crystal  space group  functional  result
CeHICl  P63mc  r²SCAN+rVV10 shifted to the HSE06 gap  long-wavelength refractive index 1.93; clamped-ion dielectric permittivity ε(∞) 3.72; optical constant n at 589 nm 1.96; birefringence in the long-wavelength limit 0.060; refractive-index anisotropy at 589 nm 0.066; Abbe no. 41
Na6AlF12  R-3  r²SCAN shifted to the HSE06 gap  long-wavelength refractive index 1.43; clamped-ion dielectric permittivity ε(∞) 2.04; optical constant n at 589 nm 1.46; birefringence in the long-wavelength limit 0.004; refractive-index anisotropy at 589 nm 0.008; Abbe no. 15
NaTaN2  R-3m  r²SCAN shifted to the HSE06 gap  long-wavelength refractive index 2.71; clamped-ion dielectric permittivity ε(∞) 7.34; optical constant n at 589 nm 2.96; birefringence in the long-wavelength limit 0.592; refractive-index anisotropy at 589 nm 0.763; direct absorption edge (α = 1 μm⁻¹) 2.92 eV
Li2MoOF5  Cm  r²SCAN+U shifted to the HSE06 gap  long-wavelength refractive index 1.70; clamped-ion dielectric permittivity ε(∞) 2.89; optical constant n at 589 nm 1.73; birefringence in the long-wavelength limit 0.269; refractive-index anisotropy at 589 nm 0.299; Abbe no. 32